Computed values

Calculations on Lu2O7Se2 (P4_2/ncm) with HSE06 hybrid DFT yield a theoretical bandgap energy of 4.62 eV.
Calculations on Bi4Zn3CdCs2 (Ibam) with r2SCAN+rVV10 yield a theoretical bandgap energy of 0.00 eV.